orthorhombic YSc₅Rh₆ (#65) by DFT-r2SCAN -> volume 17.1 Å3/atom
tetragonal Fe₃Ni₄Al (#139) by DFT-r2SCAN -> net magnetic moment μ 1.38 μB per atom
C26H38N6S2 (P-1) by r2SCAN+rVV10 -> CBM effective mass 3.60 m0
AgTeSe4 (P2/c) by DFT-HSE06 -> calculated VBM–CBM gap 0.00 eV
monoclinic La₆RuIr₂ (#14) by DFT-r2SCAN -> N(EF) 0.85 per eV per atom
monoclinic AlPO₄·2H₂O (#14) by DFT-r2SCAN -> shortest H–O bond length 0.98 angstrom, shortest P–O bond length 1.53 angstrom, shortest Al–O bond length 1.86 angstrom
cubic Cs₂NdNpO₆ (#225) by DFT-HSE06 (remark: 4f levels left out) -> calculated direct band gap 3.03 eV, calculated band-gap energy (incl. SOC) 2.54 eV, calculated minimum direct band gap with spin-orbit coupling 2.57 eV
monoclinic Ca₆PN₂I₃ (#12) by r2SCAN+rVV10 -> electron effective mass mn* (density of states) 1.4 m0, NC (300 K) 4.3e+19 cm^-3, energy separation to the next conduction band 0.31 eV, mh 11 m0, hole density-of-states effective mass 14 m0, NV (300 K) 1.3e+21 cm^-3
orthorhombic Ca₃RhN₃ (#63) by DFT-r2SCAN -> N(EF) 0.39 per eV per atom
monoclinic C₈H₇NO₃ (#7) by r2SCAN+rVV10 -> 2p-projected electron count per N site in the occupied bands 3.8, N 2p-band center vs. VBM (occupied states) -6.06 eV
orthorhombic Hf₂TiN₂ (#62) by DFT-r2SCAN -> Hf 5d PDOS at EF (states/eV/Hf atom) 0.40, Ti 3d PDOS at EF (states/eV/Ti atom) 0.68, N 2p PDOS at EF (states/eV/N atom) 0.073
Mg4MnRh5 (P4/mmm) by DFT-r2SCAN (remark: metallic, and in good metals electrons carry most of the heat) -> ratio of bulk modulus to shear modulus 1.95, speed of sound (longitudinal) 5.47 km s⁻¹, shear-wave speed cs 3.02 km s⁻¹, average elastic wave velocity vm 3.36 km s⁻¹, characteristic Debye temperature Θ 410 K, minimum lattice thermal conductivity 1.1 W/m·K